Crystal  Case  Theory  Remark  W 4f7/2 core-level binding energy relative to EF (calibrated against one experimental peak) [eV]  Binding energy offset of the tungsten 4f7/2 photoemission peak from the substrate's own peak [eV]
pristine tungsten (110) substrate  surface W atom (bonded to 10 W, and to O of the adsorbate; 0.1 Å above the adsorbate-free surface's top heavy atom; one of 2 alike) beside reacted MoO2Cl2 (split into ClMoO2 (on W) and Cl (on W)), coverage = 0.88/nm2  PBEsol ΔSCF on r2SCAN+rVV10 geometries  its lab check passed, but had no case like this; other products may be lower  31.47  0.08